DFT results

We ran r2SCAN on the interface between MgPt and a-ZrO2 (remark: a learned potential made the glass) and found that its metal work function after separation from the dielectric is 3.540 eV and its unrelaxed W_sep is 2.135 J/m^2.
When a-La0.6Al0.4O1.5 on top of SiGe is calculated with dielectric-dependent PBE0 (remark: a learned potential made the glass; this method failed its lab check), the theoretical gate dielectric bandgap is 5.968 eV.
We ran r²SCAN+rVV10 on the InAs(100) [F-43m]/ZnTe(100) [F-43m] interface, lattice match 2 and found that its valence band step from ZnTe to InAs is -0.25 eV.
We ran r²SCAN+rVV10 with HSE06 band edges on the ZnAl2Te4(100) [I-4]/ZnSe(110) [F-43m] interface and found that its valence band step from ZnSe to ZnAl2Te4 is -0.04 eV and its conduction band step from ZnSe to ZnAl2Te4 is -0.19 eV.
We ran r²SCAN+rVV10 with HSE06 band edges on the ZnGeP2(110) [I-42d]/PbTiO3(110) [Pm-3m] interface and found that its valence band step from PbTiO3 to ZnGeP2 is 1.84 eV and its conduction band step from PbTiO3 to ZnGeP2 is 1.01 eV.
When a stack of two NbSe2Cl2 monolayers is calculated with r²SCAN+rVV10, the normal stiffness is 44.1 GPa/nm, the shear stiffness is 12.7 GPa/nm and the interlayer distance between facing atomic planes is 2.216 Å.
We ran r²SCAN+rVV10 with HSE06 band edges on the MoO2(101) [P42/mnm]/AlGaN2(100) [Pmc21] [wurtzite (11-20)] contact (remark: this method failed a lab check: a barrier's change between two metals on one substrate) and found that its n-type Schottky barrier height is 1.69 eV and its p-type Schottky barrier height is 2.70 eV.
We ran r2SCAN on largely disordered Cr3Zr on amorphous ZrO2 (remark: a learned potential made the glass; this method failed its lab check) and found that its effective metal work function is 3.618 eV.
We ran r2SCAN on a-Si0.7Nb0.3O1.84N0.2 on top of 4H-SiC (remark: a learned potential made the glass) and found that its dielectric layer mass density is 2.828 g/cm^3 and its insulator's high-frequency relative permittivity ε∞ is 2.836.
We ran r²SCAN+rVV10 on Cmcm LaRh(010) on R-3m NaHF2(01-12) and found that its shortest distance across the interface is 2.60 Å and its interface dipole Δ is 1.01 eV.
We ran r²SCAN+rVV10 with dielectric-dependent hybrid r²SCAN band edges on I-42d AgInS2(103) on I-42d CuAlTe2(103) (remark: not checked against measurements) and found that its valence band step from CuAlTe2 to AgInS2 is -0.98 eV and its conduction band step from CuAlTe2 to AgInS2 is -1.46 eV.
We ran r²SCAN+rVV10 with HSE06 band edges on I-42d CuBSe2(110) on R-3c Ba3W2O9(01-12) and found that its valence band step from Ba3W2O9 to CuBSe2 is 3.71 eV and its conduction band step from Ba3W2O9 to CuBSe2 is 1.13 eV.
When the HfIr3(110) [Pm-3m]/KSmS2(10-14) [R-3m] contact is calculated with r²SCAN+rVV10 with HSE06 band edges (remark: this method failed a lab check: a barrier's change between two metals on one substrate; 4f levels left out), the n-type Schottky barrier height is 1.18 eV and the p-type Schottky barrier height is 1.91 eV.
We ran r²SCAN+rVV10 on CaGa4O7(100) [C2/c] covered by MnGa(101) [P4/mmm] and found that its shortest distance across the interface is 1.92 Å and its interface dipole Δ is -0.61 eV.
We ran r²SCAN+rVV10 on HfO2(010) [Pbca] covered by FeNi(001) [P4/mmm] and found that its shortest distance across the interface is 2.05 Å and its interface dipole Δ is 1.38 eV.
When Fm-3m Pd(110) on Cmcm HfTe5(010) is calculated with r²SCAN+rVV10, the work of separation is 1.92 J/m^2, the shortest distance across the interface is 2.55 Å and the contact potential difference Φ(Pd) − Φ(HfTe5) is 0.33 eV.
We ran r²SCAN+rVV10 with HSE06 band edges on P-62m SrAs(10-10) on P6322 CaTa4O11(10-12) and found that its valence band step from CaTa4O11 to SrAs is 4.33 eV and its conduction band step from CaTa4O11 to SrAs is -0.05 eV.
When interfacial Mg occupying Al or Ga lattice sites in the AlN/GaN(0001) heterostructure (sheet concentration of 2.85×10¹⁴ atoms/cm²) is calculated with HSE06, the ΔE (substituting for Ga in bulk GaN, relative to the main interface site) is 0.06 eV, the energy difference ΔE for Ga-site substitution in the first GaN atomic layer, measured from the main interface site is 0.00 eV and the ΔE (substituting for Al in bulk AlN, relative to the main interface site) is 0.23 eV.
We ran r²SCAN+rVV10 on Pt(111) on a LaInO3(001) (orthorhombic perovskite type) substrate and found that its equilibrium interfacial distance d0 is 1.96 Å.
When Pt(111) on LiYF4(112) (scheelite structure) is calculated with r²SCAN+rVV10 (remark: this method failed a lab check: a work of adhesion's change between two substrates), the work of separation is 0.49 J/m^2, the work of adhesion (limited to the metal's work of cohesion) is 0.49 J/m^2 and the Young–Dupré contact angle is 140 °.
We ran r²SCAN+rVV10 on K2PdCl6(110) [Fm-3m] covered by Ag2O(110) [Pn-3m] and found that its work of separation is 0.57 J/m^2, its shortest distance across the interface is 2.33 Å and its interface dipole Δ is -1.63 eV.
When Ibam Ti6Ge5(010) on Pnma GdGaO3(100) is calculated with r²SCAN+rVV10 (remark: this method failed a lab check: work of separation), the work of separation is 2.04 J/m^2.
We ran r²SCAN+rVV10 on MgSiAs2(101) [I-42d] covered by InN(11-20) [P63mc] and found that its work of separation is 1.40 J/m^2, its shortest distance across the interface is 1.93 Å and its interface dipole Δ is -0.06 eV.
We ran r²SCAN+rVV10 on Na(110) on VC(110) (rock salt structure) and found that its equilibrium interfacial distance d0 is 1.96 Å.